First-principles data

[r2SCAN+rVV10] dried amorphous SiO2 slab with a free OH coverage of 1.4 per nm² and strained Si exposed at the surface, band of the antisymmetric C-H stretch of CH3 bonded to Si (6 modes per cell) at the reacting site after the step O-H* + SiMe3(NMe2) → O-SiMe3* + HNMe2, simulation cell of 1.5 nm² (remark: not checked against measurements; one small patch, and a learned potential made the glass; the product may have lower forms): IR intensity per cell from the dynamic dipole normal to the surface = 9.1 km/mol
[HSE06 ΔSCF on r2SCAN geometries] amorphous InGaZnO4 with a low mass density of 5.53 g cm⁻³, Ga atom (neighbours O at 1.91, 1.92, 1.95, 1.97 and 1.99 Å; nearest metal In at 3.09 Å), pristine structure from quench run 2 (remark: not checked against measurements; a learned potential made the glass): ΔBE(Ga 2p) relative to the Ga mean in the defect-free film = 0.06 eV
[DD-PBE0 on HSE06 geometries] silicon-I, Ga–Sn complex (Ga_Si–Sn_Si), charge 0, spin 1/2, about C3v symmetry, nucleus: Si with 4 Si at 2.35 to 2.36 Å, 7.74 Å from the atom with the most spin, mean of 3 alike (remark: probably depends on the cell's size): ∫(ρ↑ − ρ↓) dV over the atom's Voronoi cell = 0.011 electrons
[r2SCAN+rVV10] isolated slab with 8 metal-atom layers built from bulk ferroelectric Pca21 HfO2 in the (011) orientation, polar axis c, with 1 × (O²⁻ added on the positive face and O²⁻ taken off on the negative face) per 37 Å² cell (remark: the same calculation in HSE06 missed its lab check; it may have no barrier to the lower form; only metastable; the k-mesh can miss a band edge): ionisation energy from the bulk band edge (polarisation's positive face) = 7.36 eV, E_vac − E_VBM(bulk) at the negative polar surface = 5.68 eV
[r2SCAN+rVV10] bare (110) face of molybdenum, reaction MoO2Cl2 → MoO2Cl* + Cl* at a full inhibitor layer of chlorotrimethylsilane (bound by SiMe3Cl → SiC3H9* + Cl*; 2.0 per nm²), supercell area of 1.54 nm² (remark: an unconfirmed saddle; the inhibitors move aside, over an unknown barrier): reacting Mo-Cl distance at the transition state (shorter of two) = 2.52 Å, longer of the two reacting Mo-Cl distances at the TS = 2.79 Å, reacting Mo–Mo distance in the transition state = 2.62 Å